First-principles data

Calculations on MgAgZn3 (P2_1/m) with r²SCAN yield a maximum ρλ over the transport axes of 15.7 ×10⁻¹⁶ Ω m².

Calculations on SrAgGaAl2 (Imm2) with r²SCAN yield a Drude plasma energy ħΩ_p of 5.25 eV, a root-mean-square Fermi velocity of 8.27 ×10⁵ m/s, a figure of merit ρ0λ of 15.1 ×10⁻¹⁶ Ω m², a smallest principal plasma frequency of 5.01 eV, a max. plasma freq. of 5.55 eV and a ρ × λ (best axis) of 13.5 ×10⁻¹⁶ Ω m².

Calculations on La3NiIn11 (P4/mmm) with r²SCAN yield a V/N of 25.5 Å³/atom.

Calculations on Pt8Si2B (C2/m) with r²SCAN yield an unscreened Drude plasma energy of 5.94 eV, an energy of the lowest-lying plasmon of 20.52 eV, a plasmonic FOM (−Re ε/Im ε) at 633 nm of 0.26, an absorptance averaged over the solar spectrum in the opaque limit of 31 %, a visible light transmission (VLT) through a 10 nm film of 21 % and a spectral extent of optical hyperbolicity of 0.00 eV.

Calculations on Sc5Sn2Bi2 (Cmce) with r²SCAN yield an occupation n_3d per Sc atom of 1.8, an occupied Sc 3d band center relative to the Fermi level of -1.89 eV, an occupation n_5s per Sn atom of 1.4, an occupied Sn 5s band center relative to the Fermi level of -7.97 eV, an occupation n_5p per Sn atom of 3.3 and an occupied Sn 5p band center relative to the Fermi level of -2.64 eV.

With r²SCAN, we obtain for Li4CeY3Se8 (R-3m) a mean Bader basin volume V_Bader of Li of 4.2 Å3, a mean Bader basin volume V_Bader of Ce of 20.4 Å3, a mean Bader basin volume V_Bader of Y of 15.1 Å3 and a mean Bader basin volume V_Bader of Se of 37.2 Å3.

Calculations on Ti5Pt4Ga (P4/mmm) with r²SCAN yield a density of states at the Fermi level with spin-orbit coupling of 0.54 per eV per atom.

Calculations on Cs2Mg2S3 (C2/m) with r2SCAN+rVV10 yield a computed direct band gap of 2.98 eV.

With r2SCAN+U+rVV10, we obtain for Tl3MnIn3Br8 (R-3m) a mean Bader basin volume V_Bader of Tl of 32.9 Å3, a mean Bader basin volume V_Bader of Mn of 12.7 Å3, a mean Bader basin volume V_Bader of In of 31.8 Å3 and a mean Bader basin volume V_Bader of Br of 37.6 Å3.

With r²SCAN, we obtain for Zr6AlSe2 (Pnnm) a Vzz(Al) of -1.18 ×10²¹ V/m², a ηQ(Al) of 0.65, an Al quadrupolar coupling constant CQ (absolute value) of 4.19 MHz and a highest NQR transition frequency for Al of 1.17 MHz.

Calculations on SrScSi4 (Pbam) with r²SCAN yield a Sr-4d N(EF) per eV per Sr atom of 0.34, a Sc-3d N(EF) per eV per Sc atom of 0.60 and a Si-3p N(EF) per eV per Si atom of 0.24.

Calculations on Sr2BiRuO6 (P2_1/c) with r²SCAN yield a C11 of 197 GPa, a C12 of 127 GPa, a C13 of 89.1 GPa, a C22 of 209 GPa, a C23 of 82.7 GPa and a C33 of 238 GPa.